monoclinic Te$_{2}$PtS$_{6}$ (C2/m); AK13; calculated band gap 1.23 eV
tetragonal AlTiN (I-4m2), (100) facet, slab thickness = 8.3 Å; HSEsol; work function 3.36 eV
tetragonal In$_{2}$Ni$_{9}$La (P4/mbm), (100) facet, slab thickness = 4.1 Å; optPBE-vdW; work function 4.77 eV
monoclinic MnSe$_{2}$O$_{5}$ (C2/c), neutral native selenium interstitial, 32-atom supercell, referenced to the pure elements; optPBE-vdW (remark: doubtful: it includes the strain energy of another functional's geometry); formation energy 2.79 eV